{"compound": "a-InGaZnO₄ (cooling rate 3 K/ps)", "system": "O atom (neighbours Ga at 1.86 Å (which has 4 O), Ga at 1.91 Å (5 O), Zn at 2.00 Å (4 O)), defect-free, quenched sample 3, 1 eV broadening, energy scale calibrated to ZnO's measured peak", "method": "LAK with a full core hole on r2SCAN geometries", "remark": "not checked against measurements; a learned potential made the glass", "peak absorption cross section at the oxygen K edge (1st peak out of 3) [Mb]": 1.45, "σ_abs at O K-edge peak 2 of 3 [Mb]": 0.63, "O K-edge XAS peak height (absolute cross section, 3rd of 3 peaks) [Mb]": 0.61}
{"compound": "gaseous InCl(OH)2", "system": "name: chlorodihydroxoindium", "method": "ωB97M-V without VV10//ωB97X-D3(BJ)", "permanent electric dipole moment [D]": 0.85}
{"compound": "CuAl", "space_group": "#12", "system": "0.2 at.% excess Al, cell with β = 125°", "method": "r2SCAN + dilute-defect thermodynamics", "remark": "this method missed its lab check on diffusion in compounds; a lower path may exist", "apparent b-axis diffusion activation energy at 300 °C, Al antisite–vacancy complex mechanism, formation plus migration [eV]": 1.52, "apparent b-axis diffusion activation energy at 300 °C, Cu antisite–vacancy complex mechanism, formation plus migration [eV]": 3.37}
{"compound": "Sn on Ga's site with added H near the interface of amorphous SiO2 on amorphous InGaZnO4 (model 2)", "system": "3.9 Å into the amorphous InGaZnO4 from interface 1", "method": "HISS", "remark": "one site in one model; not checked against measurements", "reaction energy of passivation with H₂ as the atomic reservoir, E_F at midgap of amorphous InGaZnO₄ (negative if exothermic) [eV]": -1.92}
{"compound": "gas-phase DEA reaction InF₂Cl + e⁻ → InFCl + F⁻", "method": "CCSD(T)//ωB97X-D3(BJ)", "remark": "not checked against measurements", "thermochemical reaction threshold ΔE(0 K) [eV]": 1.15}
{"compound": "a-Hf₂Si₂O₅N₂", "system": "reaction Si-N + HF → Si-F + H-N of one molecule with one Si-N bond, at one 1.69 Å bond picked for a low transition state, with the attacked Si bonded to 3 O and 1 N, and the leaving N to 1 Si and 3 Hf at angles of 95°, 97° and 138° to the bond, in the product", "method": "r2SCAN+rVV10", "remark": "a learned potential made the glass; other bonds change too; the molecule falls apart with no barrier; the attacked bond doesn't fully break", "QTAIM charge of the attacked Si center [e]": 3.21, "Bader charge of the leaving nitrogen [e]": -1.80, "Bader charge of the molecule-derived F [e]": -0.87, "QTAIM charge of the transferred H atom [e]": 0.42}
{"compound": "Zn and Hf co-doped wurtzite AlN (25% and 25% of cation sites, respectively)", "system": "stress-free, one quasi-random Al24Zn12Hf12N48 cell", "method": "r2SCAN+rVV10", "remark": "not checked against measurements", "a [Å]": 3.277, "c lattice parameter [Å]": 5.056}
{"compound": "amorphous Al₂O₃ surface with an OH density of 7.2 nm⁻²", "system": "butylamine adsorbed, 1.11 nm² cell", "method": "HSE06-D3(BJ)//r2SCAN+rVV10", "remark": "not checked against measurements; one patch of a glass that a learned potential made; the slab has a lower form", "non-dissociative adsorption energy (negative if bound) [eV]": -1.69}
{"compound": "8-formula-unit SrTiO₃ perovskite supercell with 1 Ce substituted for Ti", "system": "stress-free, space group R3, pseudocubic axes a ≤ b ≤ c", "method": "r2SCAN+rVV10", "remark": "not checked against measurements; the cell is polar, so this may be a frozen ferroelectric's response; omits the quantum motion that keeps real SrTiO3 non-polar; includes local shifts around the defects", "ionic polarisation (point-charge model, formal valences) [μC cm⁻²]": 23.7}
{"compound": "amorphous HfO₂ surface with an OH density of 6.7 nm⁻²", "system": "reaction O-H* + AlMe2(OiPr) → O-AlMe(OiPr)* + CH4 (first ligand exchange), 1.19 nm² cell", "method": "HSE06-D3(BJ)//r2SCAN+rVV10", "remark": "r2SCAN+rVV10 missed its lab check on barriers; one patch of a glass that a learned potential made", "activation barrier from the adsorbed state [eV]": 0.92, "relative energy of the transition state (zero = separated reactants) [eV]": -1.75, "ΔE‡_rev (adsorbed products) [eV]": 1.78}
{"compound": "4H-carborundum", "system": "Clᵢ diffusion, path: the lowest for long-range travel within one plane, charge -1", "method": "r2SCAN meta-GGA", "remark": "a rival form or path lies close; not checked against measurements", "ΔV_m (> 0 if the migration barrier rises under compression) [Å3]": 1.3, "strain derivative of the migration barrier for biaxial strain in the (001) plane (tensile positive) [meV/%]": 3, "minimum strain derivative of the migration barrier over orientations, uniaxial stress along [100] (tensile strain positive) [meV/%]": -10, "(∂E_m/∂ε)_max over orientations, uniaxial stress along [100], tension positive [meV/%]": 24}
{"compound": "HfO₂/SiO₂ on strained Si₀.₇₅Ge₀.₂₅(001) with the in-plane lattice constant of Si", "system": "Si atom (bonded to 2 O at 1.62 to 1.63 Å, 1 Si at 2.33 Å and 1 Ge at 2.33 Å; 0.6 Å into the Si0.75Ge0.25 from the Si0.75Ge0.25/SiO2 interface at the channel's upper face) in a stack", "method": "PBEsol ΔSCF on HSE06 geometries", "remark": "atoms' shifts narrowly missed their lab check; one small model of the interface; the alloy is an ordered stand-in; the frozen core made Si's shifts 12% too large in test molecules", "Si 2p CLS vs. mean BE inside Si₀.₇₅Ge₀.₂₅ [eV]": 1.36, "Si 2p XPS shift (initial-state part, referenced to the average peak position inside the Si₀.₇₅Ge₀.₂₅) [eV]": 0.66, "final-state term of ΔE_B(Si 2p) relative to the mean line in the Si₀.₇₅Ge₀.₂₅ interior [eV]": 0.70}
{"compound": "Si(CH₃)(OC(CF₃)(CHC(CF₃)(O))) on Ir(111)", "method": "optB88-vdW//rev-vdW-DF2", "remark": "the same calculation in rev-vdW-DF2 missed its lab check", "E_f vs. CH₄(g), SiH₄(g), H₂O(g), HF(g) and H₂(g) [eV]": 5.92}
{"compound": "hydroxylated monoclinic ZrO2(-111), with 4.5 bridging OH per nm², carrying the product of O-H* + RuCp2 → O-Ru(C5H5)* + CpH", "system": "reaction Ru(C5H5)* + H2 → RuH(C5H5)* + H* (with that H on an atom that held the fragment), 1.33 nm² cell", "method": "rev-vdW-DF2//r2SCAN+rVV10", "remark": "not checked against measurements; a lower path may exist; the precursor's own reaction is doubtful", "E_a from the adsorbed state [eV]": 0.90, "ΔE_TS (vs. separated reactants) [eV]": 0.86}
{"compound": "non-crystalline In-Ga oxide of metal composition In:Ga = 1:2", "system": "Ga atom (neighbours O at 1.83, 1.87 and 1.88 Å; H at 1.59 Å; nearest metal In at 2.87 Å; 1.59 Å from the defect) at an O vacancy holding one H (charge +1; as H on metal; the missing O was bonded to 1 In and 2 Ga; nearest metals Ga at 1.9 Å, Ga at 2.0 Å, In at 2.3 Å, In at 3.3 Å and Ga at 3.5 Å)", "method": "HSE06 on r2SCAN geometries", "remark": "such values missed their lab check; a learned potential made the glass", "nuclear quadrupole coupling constant C_Q of ⁷¹Ga [MHz]": -22.0, "η (EFG)": 0.46}
{"compound": "V_O + H near the interface of a-Al₂O₃ on bixbyite In₂O₃(001)", "system": "2.4 Å into the bixbyite In2O3 from interface 1", "method": "HSE06 hybrid DFT", "remark": "one site in one model; the passivant doesn't stay bonded at the defect; its depth differs with its charge; not checked against measurements", "binding energy (positive if bound) relative to interstitial H 7.3 Å into the bixbyite In2O3 (Fermi level at the VBM of bixbyite In2O3) [eV]": -0.02, "binding energy (positive if bound) relative to interstitial H 7.3 Å into the bixbyite In2O3 (Fermi level at mid-gap of bixbyite In2O3) [eV]": -0.02}
{"compound": "free pair of neutral niobium and gold atoms", "system": "lowest electronic state found, head-on collision, by centre-of-mass energy", "method": "scalar-relativistic PBE0", "remark": "not checked against measurements", "minimum internuclear distance at a collision energy of 1000 eV [Å]": 0.729, "minimum internuclear distance at a collision energy of 3000 eV [Å]": 0.533}
{"compound": "single molybdenum adatom on Cu(100) whose surface layer is a quarter Ti", "method": "GGA-PBEsol", "remark": "the added element's arrangement is assumed", "distance to the closest Ti atom at the transition state for the easiest surface hop [Å]": 2.33, "height above the topmost atom of the clean surface at the saddle point of the lowest-barrier hop [Å]": 1.33, "q_Bader at the saddle point of the easiest hop [e]": -0.32, "absolute Hirshfeld spin moment of the adatom at the saddle point of the easiest hop [μ_B]": 0.03}
{"compound": "periodic (001) heterostructure of alternating B1-phase MgO and BeO layers", "system": "1 and 1 cation planes in turn, stress-free, space group P21, pseudocubic axes a ≤ b", "method": "GGA-PBEsol", "remark": "not checked against measurements; the rock-salt cell is probably only metastable", "lattice constant a [Å]": 4.231, "lattice parameter b [Å]": 4.264, "unit cell parameter c [Å]": 4.071, "volume per formula unit [Å3]": 18.35, "max. cell-angle deviation from 90° [degrees]": 2.3}
{"compound": "SiCl₂F* dissociation to SiCl₂* and F* on NiSi(010) with mixed Ni/Si termination (indexed with b < a < c)", "method": "r2SCAN+rVV10//rev-vdW-DF2", "remark": "the same calculation in rev-vdW-DF2 missed its lab check", "barrier height from the adsorbed reactant to the transition state [eV]": 0.53}
{"compound": "MoO₂Cl₂ on the bare AlN(101̄0) surface", "system": "coverage 1.08 per nm², intact", "method": "r2SCAN+rVV10", "remark": "not checked against measurements; partly dissociated, with a bond stretched by over 18%; at best metastable, as a reacted form is lower in r2SCAN+rVV10", "binding energy to the surface (negative if bound) [eV]": -4.54}
{"compound": "surface reaction ZnCl(ads) + H(ads) → Zn(ads) + HCl(ads) on Ru(0001)", "method": "rev-vdW-DF2", "remark": "this method missed its lab check", "energy barrier measured from the isolated adsorbed reactants [eV]": 1.47}
{"compound": "wurtzite zinc monoxide", "system": "aluminum–vacancy pair moving on the zinc sublattice, path: the lowest for long-range travel within one plane, charge -1", "method": "r2SCAN meta-GGA", "remark": "a rival form or path lies close; not checked against measurements", "ΔV_m (> 0 if the migration barrier rises under compression) [Å3]": -4.8, "strain derivative of the migration barrier for biaxial strain in the (001) plane (tensile positive) [meV/%]": 86, "minimum strain derivative of the migration barrier over orientations, uniaxial stress along [100] (tensile strain positive) [meV/%]": -25, "(∂E_m/∂ε)_max over orientations, uniaxial stress along [100], tension positive [meV/%]": 82}
{"compound": "pristine RuAl(110)", "system": "C atom (bonded to O and Mo, and to 2 Ru of the surface) of intact adsorbed Mo(CO)6, coverage 1.00 per nm²", "method": "r2SCAN ΔSCF on r2SCAN+rVV10 geometries", "remark": "its lab check passed, but had no case like this; at best metastable, as a reacted form is lower", "binding energy E_b of the carbon 1s level with respect to the Fermi energy after calibration to one experimental line [eV]": 285.43}